Simulation summary

| Crystal | System | Functional | Remark | Result |
|---|---|---|---|---|
| Hf at the Σ3 symmetric tilt boundary with (112) boundary plane and [1-10] tilt axis in fcc Rh | one segregated atom for every 0.71 nm² of boundary | PBEsol | the same calculation in r2SCAN missed its lab check | lowest segregation energy, referenced to a substitutional site in bulk Rh (negative values favour segregation) -0.30 eV |
| Ta at the coincidence interface of Rh(111) with Ta-terminated WC-type TaN(0001) | substituting on the most open Rh site, one solute atom per 1.00 nm², matched at 16:13 surface cells, rotated by 13.9°, TaN strained by 1.5% and 1.5% | r2SCAN | not checked against measurements; an idealized interface, with no sites tried inside the TaN | energy of the segregated solute minus that of the solute on a substitutional site in bulk Rh 1.39 eV |